## a-In-Ga-O (cation ratio In:Ga = 1:2), 13 O atoms (those within 4 Å of the defect) at interstitial H (charge -1; as H on metal; nearest metals In at 1.9 Å, In at 1.9 Å, Ga at 2.7 Å, Ga at 2.8 Å and Ga at 3.3 Å)
r²SCAN results
remark: not checked against measurements; a learned potential made the glass; usually not the lowest form at this charge; without the cell's charged background, about 0.2 eV higher per unit of positive charge
mean initial-state O 1s core-level shift (CLS) in binding energy vs. the same atoms without the defect: 0.03 eV

## gas-phase dissociation InMe2(NHtBu) → InMe2 + NHtBu
r2SCAN-D4//ωB97X-D3(BJ) results
remark: not checked against measurements
dissociation energy at 0 K: 2.76 eV